{"compound": "the reaction SiBr3N(CH3)2* → SiBr2N(CH3)2* + Br* on Si-terminated tetragonal MoSi2(112)", "method": "harmonic transition-state theory on RPBE//rev-vdW-DF2", "log10 k_b (s⁻¹ per site, unit coverages) at 300 °C": -5.4, "log10 of the reaction probability per gas-surface collision at 300 °C": -16.0}
{"compound": "gas-phase reaction SiF4 + H2S → SiF3(SH) + HF", "method": "ωB97M-V//PBE0-D3(BJ)", "remark": "not checked against measurements", "ΔH_298K for the reaction [kJ mol⁻¹]": 89.1, "reaction Gibbs free energy at 298 K and 1 bar [kJ mol⁻¹]": 85, "reaction Gibbs free energy at 500 K and 1 bar [kJ mol⁻¹]": 81, "reaction Gibbs free energy at 700 K and 1 bar [kJ mol⁻¹]": 77}
{"compound": "tungsten (W)", "system": "Zn_W-Va_W complex, ground-state configuration along the migration path", "method": "PBEsol", "remark": "this method missed its lab check", "relaxation volume ΔV_rel [Å^3]": -7.1}
{"compound": "RuBr2(CO)2⁻ formation from gaseous RuBr2(CO)3 by electron-induced dipolar dissociation with loss of CO⁺", "method": "PBE0-D3(BJ)//ωB97X-D3(BJ)", "remark": "not checked against measurements", "thermodynamic threshold energy at 0 K [eV]": 12.20}
{"compound": "nickel impurity at the Σ5 (210)[001] symmetric tilt boundary in fcc rhodium", "system": "occupying Rh lattice sites, 1.24 solutes per nm²", "method": "r2SCAN + Landauer transport", "remark": "this method missed its lab check on pure metals' clean boundaries; what a magnetic solute adds depends strongly on the functional; the functionals differ on the solute's moment; may not be converged", "change in specific resistance relative to the clean grain boundary [fΩ m²]": 0.039, "area-normalized resistance [fΩ m²]": 0.347, "mean reflection coefficient for electrons [%]": 45.0, "area-normalised Landauer conductance, G/A [×10¹⁵ S/m²]": 1.296}
{"compound": "gas-phase reaction Zn(OMe)2 → ZnH(OMe) + HCHO", "method": "r2SCAN-D4//PBE0-D3(BJ)", "remark": "not checked against measurements", "single-step barrier height in enthalpy at 298 K [kJ mol⁻¹]": 142.9}
{"compound": "gaseous Re2(CO)10 in the saturated vapor over solid Re2(CO)10", "system": "molecular crystal, space group C2/c, 2 formula units per primitive cell", "method": "rev-vdW-DF2", "remark": "this method missed its lab check on differences between like compounds; melting and decomposition are ignored; this method overstates metal-organics' vapor pressures, on average over tenfold; this functional's sublimation energies depend on the pseudopotentials", "mol. frac. at temp. where VP is 1 Torr": 1}
{"compound": "o-hafnium oxide", "space_group": "Pca2_1", "system": "C_O-Si_Hf complex, ground-state configuration in each charge state", "method": "HSE06", "remark": "not checked against measurements", "(1+/2-) charge transition level above the VBM [eV]": 3.58, "pressure coefficient of the (+1/-2) transition level relative to the valence band maximum [meV/GPa]": 11, "pressure coefficient of the depth of the (+1/-2) charge transition level below the conduction band edge [meV/GPa]": -2}
{"compound": "the gas-phase dissociative electron attachment e⁻ + SiH2(NsBu2) → SiH(NsBu2) + H⁻", "method": "r2SCAN-D4//ωB97X-D3(BJ)", "remark": "not checked against measurements", "thermodynamic threshold energy at 0 K [eV]": 1.66}
{"compound": "Ru(0001) (clean surface)", "system": "reaction Ru(cymene)(chd) → C16H21Ru* + H* (by C-H scission; Ru(cymene)(chd) = (1,3-cyclohexadiene)(p-cymene)ruthenium) at a full inhibitor layer of acetylacetone (enol) (bound by Hacac → C5H7O2* + ½ H2; 2.5 per nm²), less one molecule per cell,, 1.57 nm² supercell", "method": "rev-vdW-DF2//r2SCAN+rVV10", "remark": "not checked against measurements; the top may be a constrained point on the way into the layer", "transition-state energy relative to the separated reactants [eV]": 0.16, "activation barrier relative to the adsorbed state [eV]": 1.04, "shift of the transition-state energy by the inhibitor, inhibited less uninhibited surface, each at its best site [eV]": 1.99}
{"compound": "O-covered Mo(110) (0.50 ML, threefold sites, 2×1)", "system": "N atom (in C6H16NSi; bonded to 2 C and Si) of reacted SiH3(NiPr2) (split into C6H16NSi (on O) and H (on Mo)), 0.89 nm⁻² coverage", "method": "r2SCAN ΔSCF on r2SCAN+rVV10 geometries", "remark": "not checked against measurements; other products may be lower; the hole is probably overscreened in this small cell", "N 1s binding energy shift relative to N bonded to 2 C and Si in gas-phase SiH3(NiPr2), with the work function of the adsorbate-free surface added [eV]": -0.20, "final-state (screening) part of the N 1s shift (relative to N bonded to 2 C and Si in gaseous SiH3(NiPr2), after adding the adsorbate-free surface's work function) [eV]": -1.51}
{"compound": "p(2×2) asymmetric-dimer reconstruction of clean Si(100)", "system": "surface Si atom (bonded to 3 Si, and to Cl of the adsorbate; 0.3 Å below the adsorbate-free surface's top heavy atom) beside reacted SiH3Cl (split into SiH3 (on Si) and Cl (on Si)), 0.85 nm⁻² coverage", "method": "HSE06 ΔSCF on r2SCAN+rVV10 geometries", "remark": "its lab check passed, but had no case like this; other products may be lower", "Si 2p3/2 BE (vs. E_vac of the adsorbate-free surface, one-point calibration to experiment) [eV]": 105.12, "ΔE_B(Si 2p3/2) relative to the substrate line [eV]": 0.83}
{"compound": "initially bare TiN(100), after adsorbing 5.6 F per nm²", "system": "reaction HF(g) → F(surface) + 1/2 H2(g), 0.71 nm² cell", "method": "RPBE//r2SCAN+rVV10", "remark": "not checked against measurements", "mean reaction energy between zero coverage and this coverage [eV]": -1.31}
{"compound": "cubic vanadium carbide (VC)", "space_group": "Fm-3m", "system": "interstitial H (H_i) diffusion", "method": "PBEsol on rescaled r2SCAN geometries", "remark": "not checked against measurements; run without spin, though r2SCAN would give the crystal moments", "migration energy for three-dimensional diffusion excluding zero-point energy [eV]": 0.30, "3D diffusion barrier with r2SCAN zero-point correction [eV]": 0.20}
{"compound": "the gas-phase dissociation tBu-amd⁺ (rearranged) → CH3CNC(CH3)3 + NtBu⁺ (rearranged)", "system": "parent molecule: the neutral radical of the N,N'-di-tert-butylacetamidinato ligand", "method": "ωB97M-V//ωB97X-D3(BJ)", "remark": "not checked against measurements", "D(0 K) [eV]": 4.01}
{"compound": "the 180° domain wall on (010) in polar orthorhombic (Pca21) ZrO2", "system": "with the tetragonal pattern kept and the polar layers in register, strained across the polar axis by 0% along a and -3% along b", "method": "HSE06 on r2SCAN+rVV10 geometries", "remark": "not checked against measurements", "computed band gap E_g (of a single domain, on the supercell's k-mesh) [eV]": 5.45, "computed band gap E_g (with the walls, on the supercell's k-mesh) [eV]": 5.36, "upward shift of the valence band top from its single-domain position [eV]": 0.14, "conduction-band edge shift relative to a single domain [eV]": 0.04}